Ba4LaSn3O12 (Im-3m), neutral Ba vacancy, 40-atom cell, from the pure elements; PBEsol; formation energy 8.70 eV
ordered MoS0.5Te1.5 (P-6m2, No. 187), neutral molybdenum-on-tellurium antisite (site 3 of 3), 36-site supercell; r2SCAN+rVV10; mean outward shift of the defect site's first shell of neighbours -0.169 Å; largest shift of a host atom 0.169 Å
(1 0 0) Zr5TiC6 surface (C2/m, No. 12), thickness t = 6.9 Å; HSE06 (remark: doubtful: it includes the strain energy of another functional's geometry); surface energy 1.64 J/m²
CaPtIn6 (P4/mmm, No. 123); PBEsol; volume 24.9 Å³ per atom
ScZrF6 (Fm-3m, No. 225); MS-PBEl; density of states within about 0.4 eV of the Fermi level 0.629 states/eV per atom
stannite-type Cu2CdGeTe4, substitutional scandium impurity at the cadmium site, 1 out of 4; PET-OMat-S (machine-learned potential); substitution energy -1.02 eV
(1 1 0) MgY3Pd2CuAl2 surface (Amm2, No. 38), thickness t = 7.5 Å; r2SCAN; density of states within about 0.2 eV of the Fermi level 0.631 states/eV per atom
TlAlPo2 (I4/mcm), (101) surface, 8.1 Å film; PBEsol; electron affinity 3.64 eV
TiRu5Al4 (P4/mmm, No. 123); HSE06 (remark: doubtful: it includes the strain energy of another functional's geometry); formation energy -0.88 eV per atom
In3NPSb (Cm, No. 8), neutral antimony vacancy (site 1 of 2), 36-site supercell; HSE06; density of states within about 0.4 eV of the Fermi level 0.074 states/eV per atom
(1 1 0) TiTa2NbC4 surface (P4mm, No. 99), thickness t = 6.6 Å; HSE06 (remark: doubtful); work function 3.37 eV
Mg9In2Al (P4/mmm, No. 123), substitutional cadmium impurity at the magnesium site (site 1 of 4), 1 out of 36; SOGGA; substitution energy -0.09 eV
HfTiMoNi (P4mm, No. 99); HISS+SOC; calculated band gap 0.00 eV
PbSnS2 (R-3m, No. 166), substitutional copper impurity at the tin site, with 12.5% copper; HSE06; calculated widest gap near the Fermi level 0.463 eV; calculated gap between filled and empty levels 0.000 eV [experiment: undoped PbSnS2 (Pnma): optical gap = 1.05 eV]
Pt3Zn2, (0001)-cut slab, thickness ≈ 11 Å, indexed as {111} in the underlying cubic cell, Ir substituted for the outermost Pt; sX-LDA (remark: doubtful); work function 5.89 eV
Sc2Zr3N4 (P-3m1, No. 164), substitutional indium impurity at the scandium site, 1 out of 8; MS-PBEl; density of states within about 0.4 eV of the Fermi level 0.347 states/eV per atom
FeGa4Al (I4/mcm), In substituting for Al, 1 in 4; PBEsol; substitution energy 0.89 eV
Mg12InSn3 (P4/mmm, No. 123); r2SCAN+rVV10; density of states within about 0.4 eV of the Fermi level 0.324 states/eV per atom
ordered Sc4.5Al1.5N (P-3m1, No. 164), neutral nitrogen vacancy, vs. pure elements, 28 atoms/cell; PET-OMat-S (machine-learned potential); formation energy 4.58 eV
ordered LiCl0.5Br0.5 (I-42d, No. 122), substitutional tellurium impurity at the chlorine site, 1 out of 8; r2SCAN; net spin moment of the cell 1.001 μB; largest spin moment on one atom 0.448 μB
Ta3W2N5 (Amm2, No. 38), neutral tantalum vacancy (site 3 of 3), 50-site supercell; HSE06; density of states within about 0.4 eV of the Fermi level 0.221 states/eV per atom
NbInS2 (P-6m2, No. 187); HSE06; calculated band gap 0.00 eV
MnPd14Au (P4/mmm, No. 123), substitutional cadmium impurity at the palladium site (site 3 of 5), 1 out of 28; r2SCAN; density of states within about 0.4 eV of the Fermi level 1.122 states/eV per atom; spin polarisation near the Fermi level -20.35 %; largest spin moment on one atom 4.331 μB
Pb2Sn4S3Se3 (P2/m), Ga substituting for Sn (site 1 of 2), 1 in 8; HSE06; calculated gap between filled and empty levels 0.000 eV
chalcopyrite zinc germanium arsenide (I-42d, No. 122), substitutional sodium impurity at the zinc site, 1 out of 8; HSE06 (remark: doubtful: it includes the strain energy of another functional's geometry); substitution energy 1.82 eV
(1 0 0) LaPdBi2 surface (P4/nmm, No. 129), thickness t = 9.3 Å; SCAN+rVV10; work function 3.84 eV
(1 0 0) Hf2TiCrN4 surface (I-4m2, No. 119), thickness t = 6.6 Å; r2SCAN+rVV10; calculated band gap 0.00 eV
ScVAu4 (P4/mmm); PBEsol (remark: without LO-TO splitting); highest zone-center phonon frequency 247 cm⁻¹
Nb5Se4 (I4/m, No. 87), substitutional tungsten impurity at the niobium site (12-fold site), 1 out of 15; r2SCAN+SOC (remark: doubtful: it includes the strain energy of another functional's geometry); substitution energy 1.34 eV
BaAu3Ge (I4mm, No. 107); PBEsol; density of states within about 0.2 eV of the Fermi level 0.403 states/eV per atom
(11-20) ordered In0.5Ga0.5P surface (R-3m, No. 166), thickness t = 8.0 Å; HSE06; electron affinity 3.85 eV
Zr2TiTe6, neutral Te vacancy (next to 2 Ti and 1 Zr) in a sheet, 27-atom cell, from the pure elements; r2SCAN; formation energy 2.03 eV